* tetragonal GaIn2BaNaP4 (P-42m): DFT (LDA) (remark: doubtful: it includes the strain energy of another functional's geometry) alloy formation enthalpy from the P-43m parent compounds NaBaIn3P4 and NaBaGa3P4 -14.74 meV/atom